When triclinic GeHg3S4 (space group P1, No. 1) is calculated with HSE06+D3(BJ), the me* is 0.45 m_e.
We ran r²SCAN on monoclinic Ag2Au2O4PbSn (space group C2, No. 5) and found that its me* is 0.44 m_e.
We ran r²SCAN on orthorhombic LaN2OTa (space group Pmc21, No. 26) and found that its me* is 0.57 m_e.
When hexagonal AsGeNa (space group P63mc, No. 186) is calculated with v2-sregTM, the me* is 0.26 m_e.
We ran r²SCAN on cubic AlMg2O6Ta (space group Fm-3m, No. 225) and found that its me* is 0.35 m_e.
When MgYNO (space group P4/mmm) is calculated with AM05, the me* is 0.25 m_e.
We ran MS1 on cubic BaH6OsSr (space group F-43m, No. 216) and found that its me* is 0.97 m_e.
We ran BLYP on monoclinic Br4CsIn2Tl (space group P2/m, No. 10) (remark: doubtful) and found that its me* is 0.46 m_e.